Calculated properties

Q: What does evGW0@r2SCAN give for orthorhombic GaAl2As3 in C2221, No. 20 (cell parameters taken from GaAl2P3)?
A: The theoretical energy band gap is 1.7 eV.

Task: estimate the PBEsol result for L21 FeCo2Sn.
Answer: theoretical energy band gap 0.0 eV

Task: estimate the HSE06+D3(BJ) result for orthorhombic InGaSe3 in Cmc21, No. 36.
Answer: theoretical energy band gap 1.8 eV

Task: estimate the HSE06 result for SnPbCd2SeTe3 in Pm.
Answer: theoretical energy band gap 1.2 eV